Calculated properties

When the initial uptake of tricarbonyl(2,3-dimethylbutadiene)ruthenium with no inhibitor on bare Ru(0001) vs. methylated a-SiO2 as a SiOCH model (2.8 nm⁻² Si-CH3, 1.4 nm⁻² OH) (at 10 Pa precursor) is calculated with transition-state theory on r2SCAN+rVV10 (no better than guessing on published processes) (remark: this method missed its lab check on sticking probabilities; first steps on ideal surfaces, not a film's selectivity; one patch of a glass that a learned potential made; the slab may have a lower form; this approach missed its lab check on selectivity; uptake on Ru(0001) may be too high; uptake on SiOCH may be too low), the log10[uptake rate on Ru(0001) / uptake rate on SiOCH] at 150 °C is 13.3.